DFT results

According to r2SCAN+rVV10//rev-vdW-DF2, the surface reaction CF3CO_ads → CCF3_ads + O_ads on single-crystal Ir(100) (remark: the same calculation in rev-vdW-DF2 missed its lab check) has an activation energy from the adsorbed reactant of 0.69 eV.